Bi$_3$AlS$_6$ (P2$_1$/m, monoclinic), temperature: 600, bands: hse06, carriers: holes, doping: 19
functional: phonons at Γ and the response to a field (r2SCAN+rVV10)
static dielectric constant ε$_s$ (AMSET input): 40.4
effective polar phonon energy: 27 meV

ZnAlSbTe (Pmn2$_1$, orthorhombic)
functional: r²SCAN
V/N: 29.0 Å3/atom

ZnAl2O4 spinel (Fd-3m)
functional: Meep, on r2SCAN with the gap of HSE06
zone efficiency of a planar lens at 532 nm: 14.6 %

calcium niobium nitride CaNbN2 (R-3m)
functional: GGA-PBEsol
Allen–Dynes logarithmic average frequency: 22.3 meV
intrinsic London penetration depth: 58 nm
intrinsic coherence length ξ$_0$: 16 nm
superconducting gap variation over the Fermi surface: 21 %
electron–phonon coupling constant times mean square phonon energy: 1347 meV²

chalcopyrite CdSnP2 (I-42d)
functional: HSEsol
computed minimum vertical gap between the valence and conduction bands: 1.20 eV
computed E$_{gap}$ with SO coupling: 1.19 eV
D$_{calc}$: 4.91 g/cc
decomposition energy (negative if stable): -13 meV atom⁻¹
experiment: band gap 1.17 eV (chalcopyrite, 298 K, direct), band gap 1.17 eV (chalcopyrite, direct, lowest interband transition A), density 4.86 g/cm³ (chalcopyrite, from lattice constants)

Cd$_2$Sn$_2$Sb$_3$P (C2, monoclinic)
functional: HSEsol
V/N: 31.2 Å3/atom

Y$_3$GeN$_2$ (P6$_3$/mmc, hexagonal)
functional: r²SCAN
degree of current spin polarization (negative when minority-spin dominated): 0.00 %
smallest principal plasma frequency: 1.31 eV
plasma frequency maximized over polarization directions: 4.07 eV
resistivity × mean free path (ρλ): 29.7 10⁻¹⁶ Ω m²
best-axis resistivity scaling figure of merit ρ$_0$ × λ: 21.1 10⁻¹⁶ Ω m²
ρ × λ (worst-case axis): 158.3 10⁻¹⁶ Ω m²

MnNiAs (P-62m)
functional: r2SCAN+DMFT at 600 K with a fixed double counting, paramagnetic, with an assumed rate for phonons
dc resistivity ρ at T = 600 K (DMFT): 212 micro-ohm cm
S(600 K) from paramagnetic DMFT: 3 μV K⁻¹

BiTiRuO$_6$ (P312, trigonal), (2$\bar{1}$$\bar{1}$2)-oriented surface
functional: r²SCAN
surface energy: 0.82 J/m^2

Ag2ZnSiSe4 (I-4)
functional: r2SCANh
remark: without LO-TO splitting
top zone-centre optical mode: 404 1/cm

double perovskite Sr$_2$AlNbO$_6$, (210)-oriented surface
functional: r2SCAN+rVV10
surface energy: 1.73 J/m^2

YFeCo (Imma)
functional: r²SCAN
E$_{form}$: -0.07 eV per atom

MgMnSiO4 (Pnma)
functional: r2SCAN+rVV10
D$_{calc}$: 3.73 g/cc
decomposition energy (negative if stable): -2 meV atom⁻¹
cohesive energy (E$_{coh}$): 5.86 eV per atom

Mg$_5$SeS$_4$ (R$\bar{3}$m, rhombohedral), temperature: 900, bands: hse06, carriers: electrons, doping: 19
functional: r2SCAN's bands fitted to HSE06's (with spin-orbit coupling)
band gap used in the calculation (HSE06 with spin-orbit coupling): 2.78 eV

SrV$_2$O$_5$ (Pmmn, orthorhombic)
functional: r²SCAN
remark: without scattering by spins
κ$_L$ along a at room temperature (BTE, r2SCAN): 9.54 W/(m·K)
lattice contribution to the thermal conductivity along b at room temperature (Boltzmann transport, r2SCAN meta-GGA): 6.71 W/(m·K)
lattice thermal conductivity κ$_L$ in the c direction at room temperature from the phonon BTE with the r2SCAN functional: 4.36 W/(m·K)
isotope-pure κ$_{ph}$ at room temperature, averaged over directions (BTE, r2SCAN): 6.89 W/(m·K)
lattice thermal conductivity along the most conductive direction at room temperature (BTE, r2SCAN): 9.54 W/(m·K)

Sr$_3$Mg$_7$Ga$_4$ (Immm, orthorhombic), (011)-oriented surface
functional: r²SCAN
E$_{vac}$ − E$_F$: 3.26 eV